Calculated properties

Compound & Space group & Case & Method & Result \\
\hline
B2 TiRu & Pm$\bar{3}$m, #221 & zinc substituting for ruthenium ($\mathrm{Zn_{Ru}}$), 1/16 substitution & r2SCAN & electronic density of states near the Fermi level (within about 0.4 eV) 0.303 states/eV per atom \\
CdHg$_{4}$Se$_{4}$Te & I$\bar{4}$m2, #119 & (100) surface plane, 4.4 Å slab & PBEsol & E$_{vac}$ − E$_{CBM}$ 4.1 eV \\